Simulation summary

formula  space group  system  functional  remark  result
monoclinic CaZrCo$_{4}$Si$_{4}$  C2/m  -  GGA-PBEsol  -  d$_{min}$(Zr–first shell) 2.895 angstrom; d$_{max}$ from Zr to its first coordination shell 3.077 angstrom
monoclinic ZrW$_{2}$MoN$_{4}$  P2/m  -  GGA-PBEsol  -  d$_{min}$(Zr–first shell) 2.237 angstrom; d$_{max}$ from Zr to its first coordination shell 2.251 angstrom
monoclinic ZrTi$_{6}$N$_{7}$  C2/m  -  GGA-PBEsol  -  d$_{min}$(Zr–first shell) 2.201 angstrom; d$_{max}$ from Zr to its first coordination shell 2.204 angstrom
ZrVSe4  Pc  -  GGA-PBEsol  -  d$_{min}$(Zr–first shell) 2.547 angstrom; d$_{max}$ from Zr to its first coordination shell 2.772 angstrom
ZrMoSi4  P2  -  GGA-PBE  -  d$_{min}$(Zr–first shell) 2.645 angstrom; d$_{max}$ from Zr to its first coordination shell 3.333 angstrom
monoclinic ordered Hf$_{1.5}$Zr$_{1.5}$N$_{2}$  Cm  -  GGA-PBEsol  -  d$_{min}$(Zr–first shell) 2.276 angstrom; d$_{max}$ from Zr to its first coordination shell 2.297 angstrom
monoclinic HfZr$_{5}$N$_{6}$  Cm  -  GGA-PBEsol  -  d$_{min}$(Zr–first shell) 2.267 angstrom; d$_{max}$ from Zr to its first coordination shell 2.296 angstrom
tetragonal ordered Hf$_{0.75}$Zr$_{0.25}$O$_{2}$  P-42m  uniaxial [001] strain of -1%  r²SCAN  doubtful: two programs disagree under PBEsol  d$_{min}$(Zr–first shell) 2.081 angstrom; d$_{max}$ from Zr to its first coordination shell 2.081 angstrom
ZrW2Mo  P2/m  -  GGA-PBE  -  d$_{min}$(Zr–first shell) 2.780 angstrom; d$_{max}$ from Zr to its first coordination shell 2.841 angstrom
monoclinic zirconium(IV) iodide (ZrI$_{4}$)  P2/c  -  PBE+D3(BJ)  -  d$_{min}$(Zr–first shell) 2.714 angstrom; d$_{max}$ from Zr to its first coordination shell 3.029 angstrom
ZrTiN2O  Cm  -  GGA-PBEsol  -  d$_{min}$(Zr–first shell) 2.092 angstrom; d$_{max}$ from Zr to its first coordination shell 2.477 angstrom
monoclinic Hf$_{5}$ZrN$_{6}$  P2/m  -  r²SCAN  -  d$_{min}$(Zr–first shell) 2.306 angstrom; d$_{max}$ from Zr to its first coordination shell 2.310 angstrom
Zr4AgCu  C2/m  -  r²SCAN  -  d$_{min}$(Zr–first shell) 2.888 angstrom; d$_{max}$ from Zr to its first coordination shell 3.638 angstrom
monoclinic ZrO2  P21/c  -  GGA-PBE  -  d$_{min}$(Zr–first shell) 2.059 angstrom; d$_{max}$ from Zr to its first coordination shell 2.298 angstrom
monoclinic Zr$_{2}$TiPdSi$_{4}$  Pm  -  GGA-PBE  -  d$_{min}$(Zr–first shell) 2.660 angstrom; d$_{max}$ from Zr to its first coordination shell 3.352 angstrom
HfZrO4  P21  -  GGA-PBEsol  -  d$_{min}$(Zr–first shell) 2.038 angstrom; d$_{max}$ from Zr to its first coordination shell 2.248 angstrom
tetragonal lead zirconate titanate 50/50 (Pb$_{2}$ZrTiO$_{6}$)  P4mm  -  GGA-PBE  doubtful  d$_{min}$(Zr–first shell) 1.956 angstrom